DFT results

excess Mg atom dissolved in P-doped SiO2 glass with P:Si of 1:8, charge +2, Fermi level at mid-gap, mean over cells' lowest sites by r2SCAN (remark: not checked against measurements; the glass is a bond-switching model) => solution energy relative to bulk Mg -0.55 eV, solution energy relative to a free magnesium atom -2.26 eV
(2×2) reconstruction of clean GaAs(111)B, reaction PH3(g) → PH2* + H* (dissociative adsorption) at two atoms of one trimer (bare As and bare As), 1.66 nm² cell by transition-state theory on r²SCAN+rVV10 (remark: this method missed its lab check on barriers) => base-10 logarithm of the per-site rate (s⁻¹, per free site) of barrier crossing from the gas at 1 Torr and 400 °C -7.3, base-10 logarithm of the per-site rate (s⁻¹, per free site) of barrier crossing from the gas at 1 Torr and 550 °C -5.3, base-10 logarithm of the per-site rate (s⁻¹, per free site) of barrier crossing from the gas at 1 Torr and 700 °C -4.0, log10 k (s⁻¹) for barrier crossing from the adsorbed state, 400 °C 0.6
(111)-oriented silicon in which every top surface atom carries one H atom, etch step (*Si)3Si(NH2) + HCl(g) → (*Si)2SiCl(NH2) + *SiH (HCl breaking the Si-Si back bond), 1.15 nm² cell by transition-state theory on RPBE//r²SCAN+rVV10 (remark: r2SCAN+rVV10 missed its lab check on barriers; a lower path may exist) => log10 reaction rate (s⁻¹ per free site, from gas, 1 Torr, 25 °C) -28.4, log10 reaction rate (s⁻¹ per free site, from gas, 1 Torr, 250 °C) -15.2, log10 reaction rate (s⁻¹ per free site, from gas, 1 Torr, 600 °C) -8.0
the reaction BHOC(CH3)(CHC(CH3)(O))* → BOC(CH3)(CHC(CH3)(O))* + H* on Rh(111) by harmonic transition-state theory on r²SCAN+rVV10//rev-vdW-DF2 (remark: the same calculation in rev-vdW-DF2 missed its lab check on barriers; the slab's lower magnetic state isn't used) => lg(k_rev/s⁻¹) at 300 °C, site-normalised, unit coverages 10.1